At the TASK level, O-vacancy defect near the interface of an amorphous HfO2 film on amorphous In2O3 (d = 1.3 Å from interface 1 into a-In2O3, first shell 1 Hf / 3 In) (remark: one site in one model; one charge is only metastable; the glass itself may hold the carrier; a nearby site is lower; a lower state of another sort isn't counted; not converged with the cell's size; a lower structure may be missing; the same calculation in HSE06 missed its lab check) shows a thermodynamic charge-state transition energy (+2/0) measured from the valence band top of amorphous In2O3 of 2.57 eV. According to rev-vdW-DF2, substitutional Ge at the Co site 4.1 Å below the Al/Co-terminated CoAl(110) surface (remark: this method missed its lab check on pure metals) has an E_sub (Ge from Ge(s), Co to FM Co(s)) of 2.71 eV. At the r2SCAN+rVV10 level, HfCl4 on hydroxylated α-Al2O3(1-102) (4.1 terminal OH, 4.1 bridging OH per nm²) (molecular adsorption, coverage 0.82 nm⁻²) (remark: not checked against measurements; a bond of the surface opens) shows an electronic adsorption energy ΔE_ads, exothermic negative of -3.41 eV. At the PBE0-D3(BJ) level, the gas-phase reaction Zr(nPr)(OMe)3 → Zr(OMe)3 + nPr (remark: not checked against measurements) shows a BDE at 298 K of 266.9 kJ mol⁻¹ and a ΔrS(298 K, 1 bar) of 193 J/(mol K). According to r2SCAN+rVV10, SiCl4 adsorbate on a substrate-free MoS2 monolayer (molecular adsorption, coverage 0.72 nm⁻²) (remark: not checked against measurements) has an electronic adsorption energy ΔE_ads, exothermic negative of -0.38 eV. At the HISS level, a-Ga-Zn-O (Ga:Zn = 1:2) containing an H_i defect (EF at the CBM, referenced to ½H2) (remark: a learned potential made the glass; not checked against measurements; some of its traps are shallow in r2SCAN, and may ionise in a larger cell) shows a formation energy standard deviation among defect sites, charge -1 of 0.26 eV. At the DFT-HSE06 level, a rhenium-on-silicon substitution in β-Si3N4 (ground-state configuration in each charge state) (remark: the supercell may bias an open shell's anisotropy; not checked against measurements) shows a minimum principal component of the elastic dipole tensor for q = 0 (positive = expansive) of 4.6 eV, a P2 (q = 0), elastic dipole tensor eigenvalue with P1 ≤ P2 ≤ P3 (positive for expansion) of 14.9 eV and an elastic dipole tensor, max. principal value (q = 0, > 0 for expansion) of 18.1 eV. At the HSE06 + Boltzmann transport with a constant mean free path level, Zr3Au2Al (Fd-3m) (after r2SCAN structural relaxation) (remark: the same calculation in r2SCAN missed its lab check) shows a weak-field ordinary Hall coefficient at 295 K of 8.58 ×10⁻¹⁰ m³/C.